CuAl2O4 spinel, Fe_Cu, substitution level 1/4; r²SCAN; density of states within about 0.4 eV of the Fermi level 0.275 states/eV per atom; spin polarisation near the Fermi level -93.93 %; net spin moment of the cell 7 μB; largest spin moment on one atom 3.890 μB
tetragonal Pt9ZnIn2 (P4/mmm), v_Pt^{0} (site 1 of 4), 24-atom supercell; r²SCAN; density of states within about 0.4 eV of the Fermi level 0.740 states/eV per atom
NaBaNb2O6 (Cmmm), neutral Nb interstitial, 30-atom cell; MS-PBEl; density of states within about 0.4 eV of the Fermi level 0.238 states/eV per atom
A15 Mo3Al, Sn_Mo, substitution level 1/24; GGA-PBEsol; density of states within about 0.4 eV of the Fermi level 0.510 states/eV per atom
cubic Ti6InBi (Pm-3), He_i^{0}, 32-atom supercell; GGA-PBEsol; density of states within about 0.4 eV of the Fermi level 1.421 states/eV per atom
trigonal Ru2Rh3Co5 (P3m1), Fe_Co (site 5 of 5), 20% Fe doping; PBEsol+SOC; density of states within about 0.4 eV of the Fermi level 1.242 states/eV per atom; net spin moment of the cell 9.378 μB; largest spin moment on one atom 2.325 μB; largest orbital moment on one atom, in size 0.098 μB
orthorhombic In2AlSb3 (Cmc2_1), Ge_Al, substitution level 1/4; AM05; density of states within about 0.4 eV of the Fermi level 0.361 states/eV per atom
rhombohedral Ta3NbMoS10 (R3m), v_S^{0} (site 6 of 10), 45-atom supercell; DFT-LDA; density of states within about 0.4 eV of the Fermi level 0.507 states/eV per atom
SnPtS3Te (P3m1), Br substituting for S (site 2 of 3), 1 in 12; r2SCAN+rVV10; density of states within about 0.4 eV of the Fermi level 0.409 states/eV per atom
Mo2WPt6Cu3 (Cmmm); HSE; density of states within about 0.4 eV of the Fermi level 0.396 states/eV per atom
rhombohedral NbMo7 (R-3m); DFT-LDA; density of states within about 0.4 eV of the Fermi level 0.571 states/eV per atom
TaNb7C4 (Cm), close pair; r²SCAN; density of states within about 0.4 eV of the Fermi level 0.349 states/eV per atom